Simulation summary

* orthorhombic Nb3Sc2Ge3 (No. 38), germanium-site antimony (SbGe) (site 2 of 4), 1 of 12 replaced: rev-vdW-DF2 (remark: doubtful: it includes the strain energy of another functional's geometry) ΔE_sub 0.55 eV
* tetragonal Au2IrMg3 (No. 123), (1 1 0) surface plane, d_slab = 13.4 Å: LDA density of states N(E) averaged over approximately EF ± 0.2 eV 0.401 states/eV per atom
* orthorhombic ordered Cd0.25Hg0.75S0.25Te0.75 (No. 38), sulfur-site chlorine (ClS), 1 of 4 replaced: HSE06 ΔE_sub -0.09 eV
* orthorhombic RhTiSi (No. 62): TM cell volume per atom 14.2 Å3/atom
* tetragonal SnPb4SSe4 (No. 87), (1 0 0) surface plane, d_slab = 4.8 Å: EV93 calculated E_gap 0.38 eV
* orthorhombic Ru6TaTi5 (No. 71), (0 0 1) surface plane, d_slab = 13.0 Å: r2SCAN surface formation energy 2.68 J m-2
* tetragonal ordered Hf0.5Zr0.5PdCuAl (No. 115), neutral antisite aluminum on the copper sublattice (AlCu), 32-atom cell, chemical potentials of the pure elements: PBEsol E_f -0.04 eV
* tetragonal AlAg4Mg3 (No. 139), magnesium-site cadmium (CdMg) (14-fold site), 1 of 15 replaced: HSE12s density of states N(E) averaged over approximately EF ± 0.4 eV 0.213 states/eV per atom
* monoclinic ordered Sn0.375Ge0.625Se0.625Te0.375 (No. 6), neutral tin vacancy (VSn) (next to 2 Se and 1 Te), 32-atom cell, chemical potentials of the pure elements: rVV10 E_f 1.72 eV
* rhombohedral IrCaSr3O6 (No. 167): r2SCAN (remark: doubtful: the cell's symmetry or starting geometry may have kept it from a lower structure) calculated largest eigenvalue gap in the neighborhood of the Fermi level 2.775 eV, calculated ε(lowest unoccupied) − ε(highest occupied) 0.000 eV
* zinc-blende TiC (F-43m), neutral Cu interstitial, 54-atom cell, Ti-rich: r2SCAN E_f -0.34 eV
* orthorhombic Sn4PdPtCa2 (No. 38), palladium-site silver (AgPd), 1 of 4 replaced: SevenNet-l3i5 (machine-learned potential) (remark: doubtful: it relaxed to a cell whose proportions differ from the given one's by over 8%) ΔE_sub 1.18 eV
* trigonal ordered AlAs0.25Sb0.75 (No. 156): HSE06 calculated largest eigenvalue gap in the neighborhood of the Fermi level 1.003 eV, calculated ε(lowest unoccupied) − ε(highest occupied) 1.003 eV
* Rh2Pt (I4/mmm), (001) surface, 11.5 Å film: r2SCAN density of states N(E) averaged over approximately EF ± 0.2 eV 1.769 states/eV per atom
* trigonal Pt8Y3Ca (No. 156): r2SCAN cell length a 5.421 Å, length of lattice vector c 8.826 Å
* YMn3AlGa3O12 (R-3): HSE06 (remark: not the ground state) bulk elastic modulus 224 GPa